{"formula": "gamma-Sr2GeSe4", "xc": "r2SCAN meta-GGA", "r2SCAN-calculated ε_inf": 5.53}
{"formula": "trigonal SrMg2F6", "sg": "P-31m, #162", "xc": "r2SCAN meta-GGA", "r2SCAN-calculated ε_inf": 1.96}